Computed values

At the r2SCAN+D3(BJ) level, cyclohexasulfur (S) shows a lowest optical-branch frequency at the BZ center (negative for an imaginary mode) of 91.93 cm⁻¹.